Calculated properties

Within r²SCAN+rVV10, the band of the bend of SiH bonded to C and two Si (mixed with the skeletal bend at C bonded to four Si; antisymmetric Si-C stretch of C bonded to four Si; the lower in wavenumber of 2 such; 2 modes per cell) at the reacting site after the step SiH2Cl2(g) → SiHCl2* + H* (at the two atoms of one dimer (bare Si and bare C)) on clean, 2×1-reconstructed (001) face of silicon (in-plane cell area of 2.4 nm²) (remark: the product may have lower forms; less sure, as it couples to atoms that were held) is found to have a harmonic wavenumber (intensity-weighted mean) of 632 cm-1 and a harmonic wavenumber with D in place of H of 569 cm-1.
Within RPBE, one layer of pseudomorphic Co on Cu(111) (remark: the added element's arrangement is assumed) is found to have a work function of 4.99 eV.
tetragonal (P42/nmc) ZrO2 co-doped with Y on 6.25% and Ge on 3.12% of the cation sites, with compensating vacancies on 1.56% of the O sites (σ = 0, single SQS configuration, Zr29Y2GeO63) was studied in HSE (remark: not checked against measurements), where its shortest edge of the pseudocubic cell equals 5.093 Å, its middle edge of the pseudocubic cell equals 5.093 Å and its longest edge of the pseudocubic cell equals 5.168 Å.
SnO2 (P42/mnm) doped on the Sn site at an atomic ratio Ta/(Ta+Sn) of 4.17% (1.1×10²¹ cm⁻³) (periodic neutral impurities, r2SCAN lattice of the undoped host, spin-orbit coupling neglected) was studied in LAK on r²SCAN geometries (remark: the same calculation in HSE06 missed its lab check), where its rise of the absorption edge (undoped host with as many electrons in rigid bands) equals 1.445 eV, its optical effective mass (undoped host with as many electrons in rigid bands) equals 0.408 m_e and its unscreened plasma energy (undoped host with as many electrons in rigid bands) equals 1.97 eV.
Within r²SCAN+rVV10//rev-vdW-DF2, HCHO* → CH2* + O* on Co(0001) (remark: the same calculation in rev-vdW-DF2 missed its lab check) is found to have an activation barrier from the adsorbed reactant of 0.71 eV and an energy of the transition state relative to the gas-phase reactant of -0.63 eV.
Within HSE06 on r²SCAN geometries, an extra Na atom in organosilicate glass (SiCOH) with CH2 as a quarter of its bridges (charge 0, mean over cells' lowest sites) (remark: not checked against measurements; the glass is a bond-switching model; charge or spin leaves the guest in some cells; an electronic state is unsure) is found to have a solution energy (against a free Na atom) of 0.03 eV.
Within transition-state theory on optB88-vdW//r²SCAN+rVV10, the reaction Hf(NMe2)4 → HfC8H24N4(H)* (in which the surface's O-H bond parts, with what it took from the surface in brackets; Hf(NMe2)4 = tetrakis(dimethylamido)hafnium) at a full inhibitor layer of (diethylamino)trimethylsilane (bound by SiMe3(NEt2) + H* → SiC3H9* + C4H11N; 2.5 per nm²) on non-crystalline HfO2 with 6.7 surface OH groups per square nanometer (surface cell area 1.19 nm², p = 10 Pa) (remark: not checked against measurements; one patch of a glass that a learned potential made; with estimated vibrations) is found to have a Arrhenius activation energy of the reaction from the adsorbed state (250 °C) of 0.31 eV, a log10 of the rate constant of the reaction from the adsorbed state in s⁻¹ (250 °C) of 8.0 and a log10 of the forward rate per site in s⁻¹, ignoring the reverse reaction (250 °C) of 0.8.
Within r²SCAN+rVV10, a polar o-phase (Pca21) ZrO2 (001) layer between two grounded Ni-terminated NiSi2 (001) contacts (8 cation planes thick, fluorite-type NiSi2 strained to fit the film, abrupt single-domain model, polarization counted from cubic fluorite, planes counted from the interface that the polarization points away from) (remark: not checked against measurements; the electrode is strained by up to 5.8%) is found to have a mean cation Bader charge in cation plane 1 of 2.62 e, a mean cation Bader charge in cation plane 2 of 2.68 e, a mean cation Bader charge in cation plane 3 of 2.68 e, a mean cation Bader charge in cation plane 4 of 2.68 e, a mean cation Bader charge in cation plane 5 of 2.68 e and a mean cation Bader charge in cation plane 6 of 2.69 e.